With r²SCAN, we obtain for In2AgLi3Cl6 [C2, #5] a D_calc of 3.389 g/cm^3, a mean nearest-neighbour (NN) spacing of 2.561 Å, a lattice constant a of 6.671 Å, a b-axis lattice constant of 12.99 Å, a c-axis length of 6.692 Å and a conventional unit cell angle β of 105.2 °. Calculations on D019 Co3W (-2% biaxial strain in the (0001) plane) with HSE06 yield a magnetic moment of 0.64 μ_B/atom. With MS2, we obtain for rhombohedral lanthanum gallate (at 10 GPa) a calculated minimum direct band gap of 4.580 eV. When LaGaO3 (orthorhombic perovskite, Pnma) at ambient pressure is measured, the band gap is 4.4 eV. Calculations on Cd4SnSe5 [I4/mmm] (+2% uniaxial strain along [110], other dimensions held) with HSE06 yield a density of states within about 0.2 eV of the Fermi energy of 0.095 states/eV per atom, an energy relative to the unstrained structure of 3.143 meV/atom and a longitudinal stress in uniaxial tension (+) or compression (−) of 2.058 GPa. Calculations on cadmium orthostannate [Pbam, #55] with PET-OMAD-S (machine-learned potential) yield a mean phonon thermal conductivity κph at a temperature of 300 K of 5.700 W/mK and an average lattice thermal conductivity of the isotopically pure crystal at 300 K of 5.756 W/mK. Calculations on Ga3BNSb3 [Cm] with PBEsol yield an enthalpy of formation of 0.15 eV per atom. With r²SCAN, we obtain for InGaAl2N4 [C2/m] (at 12 GPa) a wavenumber of the lowest-lying optical phonon at the Brillouin zone centre (negative if imaginary) of 162.1 1/cm. With SevenNet-0+D3(BJ) (machine-learned potential), we obtain for GaAgMg2Se4 [I-42m, #121] a G_Hill of 13.87 GPa, a Young's modulus E in the Hill approximation of 38.11 GPa, an elastic constant C11 of 62.62 GPa, an elastic constant C12 of 45.28 GPa, an elastic constant C13 of 45.15 GPa and an elastic constant C33 of 58.82 GPa.